First-principles data

According to r2SCAN, the point defect Sn(Si) in Si2 Zr1 (Cmcm, orthorhombic) (energetically preferred site among the inequivalent ones) has a q_Bader(Sn) of -0.29 e, a μ(Sn) of 0 μ_B, a V_rel of 9.0 Å^3, a nearest Sn–Si separation of 2.71 Å and a nearest Sn–Zr separation of 2.90 Å.

At the HSE06 ΔSCF on r2SCAN+rVV10 geometries level, a surface As atom (bonded to 2 Ga and In, and to F of the adsorbate; 0.7 Å below the adsorbate-free surface's top heavy atom) beside reacted SF6 (split into F3S (with no bond to the surface), F (on In), F (on As) and F (on Ga)) on clean (110)-oriented In0.5Ga0.5As surface (adsorbed at an areal density of 0.69/nm²) (remark: its lab check passed, but had no case like this; the alloy is an ordered stand-in; other products may be lower) shows an As 3d5/2 core-level shift with respect to the substrate line of 1.43 eV.

According to HISS, a Zr(Hf)-Zr(Hf) pair in m-HfO2 (spin-polarized, total moment 0 μB at charge state 0 and 1 μB at charge state -1) (remark: such values missed their lab check) has a reorganization energy in charge state 0, from the optimized geometry of charge state -1 of 1.01 eV, a S (q = 0, from the q = -1 geometry) of 22, an effective phonon energy ħΩ in charge state 0, along the 0/-1 configuration coordinate of 39 meV and an effective phonon energy ħΩ in charge state -1, along the 0/-1 configuration coordinate of 36 meV.

At the LAK with a full core hole on r2SCAN geometries level, an O atom (neighbours Ga at 1.90 Å (which has 5 O), Ga at 1.91 Å (4 O), In at 2.25 Å (6 O), In at 2.43 Å (6 O); 3.97 Å from the defect) at an O vacancy (charge +2; the missing O was bonded to 1 In and 2 Ga; nearest metals Ga at 2.1 Å, In at 2.4 Å, Ga at 2.6 Å, In at 3.3 Å and In at 3.3 Å) in amorphous ternary oxide containing indium and gallium in a mole ratio of 2 to 1 (broadened by 1 eV, energy scale aligned to the experimental peak of ZnO) (remark: such values missed their lab check; a learned potential made the glass) shows an oxygen K-edge XAS onset (0.25 Mb cross-section threshold) of 532.23 eV, an O K-edge XAS intensity-weighted average energy (IWAE, 528–548 eV) of 538.78 eV, a 1st peak energy in O K-XANES (of 3 peaks) of 533.9 eV, an O K-edge absorption peak energy (2nd of 3 peaks) of 537.8 eV and an O K-edge photoabsorption peak location (no. 3 of 3) of 543.7 eV.

According to LC-ωPBE-D3(BJ)/SMD//B3LYP-D4, the oxidation by aqueous H2O2 of the Si–Si bond in silicon modeled as a Si(OH)3–SiH2SiH3 cluster (3 extra explicit H2O, [etchant] = 1 M, multistep oxidation pathway) (remark: this method missed its lab check) has a ΔG‡ at 25 °C (maximum rise in G from the reactants or any prior minimum) of 130.5 kJ mol⁻¹ and a base-10 logarithm of the per-bond Eyring rate in s⁻¹ at 25 °C and an etchant concentration of 1 mol L⁻¹ of -10.1.

At the HSE06 on r2SCAN geometries level, an O atom (bonded to 3 Ga; 3.20 Å from the defect) at interstitial H (charge -1; as H on metal; nearest metals Ga at 1.5 Å, Ga at 2.5 Å, Ga at 2.8 Å, Ga at 3.0 Å and Ga at 3.2 Å) in Ga2O3 in the amorphous phase (remark: such values missed their lab check; a learned potential made the glass; usually not the lowest form at this charge; includes a lasting rearrangement of the glass) shows a ¹⁷O quadrupolar coupling constant C_Q of 5.36 MHz.

According to PBEsol + Landauer transport, the V(bcc)(110)/W(bcc)(110) junction (bottom-up sequence, lattice matching 9:8 (surface cells), largest strain 0.1%, in-plane rotation of close-packed rows 19° per successive crystal) (remark: the same calculation in r2SCAN missed its lab check; an idealized interface; its magnetic state is unsure) has a specific resistance for spin-up electrons of 2.58 fΩ m² and a RA_↓ of 2.58 fΩ m².

At the r2SCAN level, interstitial H near the interface of Si3N4 on the polar faces of GaN (4.7 Å into the amorphous Si3N4 from interface 2, the N face, (000-1), of GaN against Si3N4, bonded to 1 N at charge +1, bonded to 1 Si at charge -1) (remark: one site in one model; shallow levels aren't counted) shows a q (E_VBM ≤ E_F ≤ E_CBM, GaN) of 1 e.

At the detailed balance with unit sticking on rev-vdW-DF2 level, AlI(N(CH3)2)2(ads) on Al-terminated ZrAl3(110) in the D0₂₃ structure (remark: this method missed its lab check on binding energies; some starts fell apart, so it may be short-lived) shows a log10 of the rate constant for desorption in s⁻¹ at 200 °C of -12.0, a log10 of the rate constant for desorption in s⁻¹ at 300 °C of -6.5 and a log10 of the rate constant for desorption in s⁻¹ at 400 °C of -2.6.

At the r2SCAN level, a Ga atom (with a share of the trapped electrons; neighbours O at 1.84, 1.92 and 1.93 Å; nearest metal In at 2.60 Å; 3.58 Å from the defect) at interstitial H (charge -1; as a hydroxyl; nearest metals Ga at 2.4 Å, Ga at 2.5 Å, Ga at 2.6 Å, Ga at 2.6 Å and In at 2.8 Å) in amorphous ternary oxide containing indium and gallium in a mole ratio of 1 to 2 (remark: such values missed their lab check; a learned potential made the glass; metals trap two of the electrons, and in HSE06 such forms are almost never as stable as charge +1; includes a lasting rearrangement of the glass) shows a ⁷¹Ga quadrupolar coupling constant C_Q of -21.0 MHz and an asymmetry parameter of the nuclear quadrupole interaction of 0.33.

According to r2SCAN, an O atom (bonded to 1 Ga and 2 Zn at 1.86 to 2.04 Å) in amorphous ternary oxide containing gallium and zinc in a mole ratio of 1 to 1 (pristine, quenched model 4) (remark: such values missed their lab check; a learned potential made the glass) has a ¹⁷O quadrupolar coupling constant C_Q of 4.30 MHz and an asymmetry parameter of the nuclear quadrupole interaction of 0.47.

At the PBEsol on HSE06 geometries level, an N vacancy with added O (charge +1; 1.5 Å into the GaN from the interface at the Ga face (0001) of GaN; nearest its centre are O at 0.0 Å, Ga at 2.0 Å and Ga at 2.0 Å) in a stack of Al2O3/GaN(0001) (remark: atoms' shifts narrowly missed their lab check; one small model of the interface; the glass has partly ordered) shows a defect-induced Ga 2p core-level binding energy shift (initial-state approximation, mean of 3 atoms at 2.0 Å from the defect centre) of 0.75 eV, an initial-state Ga 2p binding energy shift due to the defect, for a single atom 2.1 Å from the defect centre of 0.76 eV, an initial-state O 1s binding energy shift due to the defect, for a single atom 3.0 Å from the defect centre of 0.46 eV, an initial-state O 1s binding energy shift due to the defect, for a single atom 3.1 Å from the defect centre of 0.48 eV, an initial-state N 1s binding energy shift due to the defect, for a single atom 3.1 Å from the defect centre of 0.46 eV and a defect-induced N 1s core-level binding energy shift (initial-state approximation, mean of 8 atoms at 3.2 Å from the defect centre) of 0.46 eV.

According to HSE06 ΔSCF on r2SCAN+rVV10 geometries, a Ti atom (bonded to 4 F, and to O of the surface) of intact adsorbed TiF4 on SiO2(101) (α-cristobalite, OSiMe3: 2.4 nm⁻², OH: 2.4 nm⁻²) (adsorbed at an areal density of 0.61/nm²) (remark: its lab check passed, but had no case like this; one of several forms of this termination; its calibration, in a metal, may not carry over; less sure, as electrons probably drifted into a level that the hole pulls down; functionals disagree widely; less sure for a transition metal in a compound) has a Ti 2p3/2 core ionization energy (relative to the vacuum level of the surface with no adsorbate, calibrated using one experimental peak) of 465.20 eV.

According to HSE06 on r2SCAN geometries, a Ga atom (bonded to 5 O; to 4 O without the defect; 3.51 Å from the defect) at an O vacancy (charge 0; the missing O was bonded to 1 In and 2 Ga; nearest metals In at 1.3 Å, Ga at 1.6 Å, In at 3.5 Å, Ga at 3.5 Å and Ga at 3.5 Å) in amorphous ternary oxide containing indium and gallium in a mole ratio of 1 to 1 (remark: such values missed their lab check; a learned potential made the glass; includes a lasting rearrangement of the glass) has a ⁷¹Ga quadrupolar coupling constant C_Q of -20.9 MHz.

At the rev-vdW-DF2 level, AlCpCl2 adsorbed on Al-terminated NiAl(100) (remark: an adsorbate's ring lies on the surface, and has nearly left its metal; some starts fell apart, so it may be short-lived) shows a shortest adsorbate-surface Al-Al bond length of 2.68 Å, a shortest interfacial C–Al bond, adsorbate C to surface Al of 2.03 Å, a shortest interfacial Cl–Al bond, adsorbate Cl to surface Al of 2.31 Å, an intra-adsorbate Al–C bond length of 2.00 Å, a length of the longest C-C bond within the adsorbed species of 1.57 Å and a longest intra-adsorbate Al-Cl bond length of 2.39 Å.

At the PBEsol (partly with r2SCAN force constants) + T-matrix and Boltzmann transport level, the point defect Y(In) in w-InN (isotropic average, with 1e20 neutral defects per cm³) (remark: the same calculation in r2SCAN missed its lab check; the host's gap nearly or wholly closes in this functional) shows a phonon thermal conductivity at 300 K with the defect's mass mismatch but unchanged force constants of 98.3 W/m·K and a lattice thermal conductivity at 300 K with defect scattering from force-constant changes only of 91.3 W/m·K.